First-principles data

G₀W₀@r2SCAN predicts that Al6(C3H8N6)F20·2H2O [P1, No. 1] (gap: G0W0) has a minimum vertical gap from one-shot GW before the excitonic correction of 7.68 eV.

Meep, on r2SCAN with the gap of HSE06 gives Al4C4Mg3S [P63/mmc, No. 194] an efficiency η of a metalens zone (λ = 633 nm) of 69 %.

r²SCAN gives B6K3Nb2O18Ta [Pmn21, No. 31] a net magnetization of 0.00 μ_B/atom.

r2SCAN+rVV10 gives ordered Mg0.5Cd0.5Se2 [R-3, No. 148] a compression modulus of 59 GPa.